Simulation summary

zinc-blende aluminum arsenide, Nb substituting for Al by r²SCAN with HSE06 band edges => zero-phonon line (ZPL) for electron capture at q = +1 1.30 eV, relaxation energy for electron capture in charge state +1 0.15 eV, average phonon energy for electron capture in charge state +1 40 meV, lower bound on the Huang–Rhys factor S for electron capture in charge state +1 3.8, classical ΔE_b for nonradiative electron capture at charge +1 2.18 eV, luminescence band width at room temperature for capture of an electron by the defect with charge +1 0.23 eV
periclase (magnesium oxide), Fe at an interstitial site by r²SCAN with HSE06 band edges (remark: a lower state may be missing) => ZPL for capture of a valence-band hole (initial charge state +1) 3.47 eV, structural relaxation energy after a defect of charge +1 captures a hole 1.57 eV, mean energy of the phonons coupled to hole capture by a centre of charge +1 60 meV, lower limit on the Huang–Rhys factor for hole capture by a center of charge +1 26.0, classical barrier for nonradiative hole capture in charge state +1 0.58 eV, emission FWHM at room temperature for hole capture in charge state +1 0.80 eV